First-principles data

compound  symmetry  system  theory  remark  result
rhombohedral Al3FeTaZr  No. 160  -  EAM (force field)  doubtful: it relaxed to a cell whose proportions differ from the given one's by over 8%  c44 40.12 GPa; VRH Poisson's ratio 0.350; isotropic aggregate VP 5.340 km s⁻¹; shear sound speed (polycrystalline) 2.565 km s⁻¹; Debye characteristic temperature from elastic data 337.4 K
orthorhombic CdCaBaAs2  No. 36  -  HSE06  -  calculated Eg 1.37 eV
rhombohedral PdRhBa2  No. 160  +2.25% [1-100] uniaxial strain  PET-OMAD-S (machine-learned potential)  without LO-TO splitting  highest phonon wavenumber at q = 0 (without LO–TO splitting) 182 cm^-1
tetragonal Zn2AuMgSe4  No. 121  +2.4% biaxial strain parallel to (001)  HISS  -  V/N 24.5 Å³ per atom
orthorhombic PdSrSb  No. 63  -  HSE06  -  V/N 27.5 Å³ per atom
hexagonal Pt2Te  No. 194  +4.5% axial strain along [1-100] at fixed cross-section  r²SCAN  -  minimum optical phonon frequency ω_min at the Γ point (imaginary modes negative) 38.85 cm^-1
triclinic Sn2ZrHfSe8  No. 2  -  vdW-DF2  -  E_f -0.76 eV atom⁻¹
VAl2  Cmmm  on the lattice of TiAl2  HSE12s  -  density of states N(E) averaged over approximately EF ± 0.2 eV 0.416 states/eV per atom